Simulation summary

crystal  functional  remark  result
AlTc on a-HfO2  DFT (r2SCAN)  a learned potential made the glass  metal work function after separation from the dielectric 4.18 eV; unrelaxed Wad 2.35 J m⁻²
orthorhombic Sc2Se3(001)/cubic CdTe(110) interface  r2SCAN+rVV10  -  ideal work of separation 0.340 J m⁻²; minimum interfacial distance 2.75 Å; interface dipole barrier 0.106 eV